Simulation summary

Compound, Symmetry, Case, Theory, Remark, Result
solid Ti(C11H23N2)2Cl2 (C11H23N2 has SMILES CCCCC(=NC(C)C)[N-]C(C)C), -, "molecular crystal, space group Pccn, 4 formula units per primitive cell", r²SCAN+rVV10//rev-vdW-DF2, the same calculation in rev-vdW-DF2 missed its lab check on differences between like compounds, "vibrationless sublimation energy Δ_subE at 0 K 169.7 kJ mol⁻¹; sublimation enthalpy at 298 K, estimated as the static lattice energy magnitude minus 2RT 164.7 kJ mol⁻¹"
TiN, Fm-3m, "cleavage on the (100) plane, cut between atomic planes 2.12 Å apart, with Ti and N outermost on both sides", r²SCAN, -, cleavage stress σ at an opening of 1.05 Å (unrelaxed) 15.3 GPa; cleavage stress σ at an opening of 1.4 Å (unrelaxed) 7.99 GPa; cleavage stress σ at an opening of 1.9 Å (unrelaxed) 3.45 GPa; cleavage stress σ at an opening of 2.6 Å (unrelaxed) 1.63 GPa; cleavage stress σ at an opening of 3.6 Å (unrelaxed) 0.74 GPa
amorphous Al₂O₃ with 7.2 OH/nm², -, "reaction O-H* + AlMe3 → O-AlMe2* + CH4 (AlMe3 = trimethylaluminium) at a full inhibitor layer of (dimethylamino)trimethylsilane (bound by SiMe3(NMe2) + H* → SiC3H9* + C2H7N; 2.7 per nm²), less one molecule per cell,, surface cell area 1.11 nm², p = 10 Pa", transition-state theory on optB88-vdW//r²SCAN+rVV10, not checked against measurements; one patch of a glass that a learned potential made; the slab has a lower form; with estimated vibrations, "lg(r_net / s⁻¹) per site, competing pathways excluded, T = 150 °C 4.5; lg(r_net / s⁻¹) per site, competing pathways excluded, T = 250 °C 4.4; lg(r_net / s⁻¹) per site, competing pathways excluded, T = 350 °C 4.4"
Al(CH₃CH(CH₂)CH₃)(acac)* → Al(CH₃CH(CH₂)CH₃)* + acac* on Al/Ir-terminated IrAl(110), -, acac: acetylacetonate, harmonic transition-state theory on RPBE//rev-vdW-DF2, the saddle has no imaginary mode on a rigid slab; the surface itself rearranges, "log10 of the forward rate constant in s⁻¹ at 200 °C -0.1; log10 of the forward rate constant in s⁻¹ at 300 °C 2.2; log10 of the forward rate constant in s⁻¹ at 400 °C 3.8; log10(k_rev/s⁻¹) at 300 °C, per site at unit coverages 5.5"